Crystal, Symmetry, System, Method, Remark, 3D migration barrier [eV]
rhombohedral LaAlO3, R-3c, "interstitial phosphorus (P_i) diffusion, q=+5", r2SCAN, "r2SCAN's barrier changed by +0.54 eV from the smaller supercell to the larger, so it may not be converged in the cell's size", 1.48